Calculated properties

gaseous SnF(hmds) (name: (bis(trimethylsilyl)amido)fluorotin) was studied in G0W0@ωB97X-D3(BJ)//ωB97X-D3(BJ) (remark: not checked against measurements), where its binding energy of occupied level 8 (counted from the highest, with levels of like energy grouped) equals 13.4 eV, its binding energy of occupied level 9 (counted from the highest, with levels of like energy grouped) equals 13.5 eV, its binding energy of occupied level 10 (counted from the highest, with levels of like energy grouped) equals 13.8 eV, its binding energy of occupied level 11 (counted from the highest, with levels of like energy grouped) equals 14.1 eV, its binding energy of occupied level 12 (counted from the highest, with levels of like energy grouped) equals 14.3 eV and its binding energy of occupied level 13 (counted from the highest, with levels of like energy grouped) equals 14.6 eV.